{"formula": "acetylacetone (enol) adsorbed on GaN(0001), with H on three in four of the top Ga atoms", "case": "coverage 0.95 per nm², reacted: C5H9O2 (with H from the surface, on Ga)", "xc": "rev-vdW-DF2//r2SCAN+rVV10", "remark": "not checked against measurements; the slab has an unscreened polarization field; other products may be lower", "energy of reactive adsorption from the gas phase, negative for exothermic adsorption [eV]": -1.69}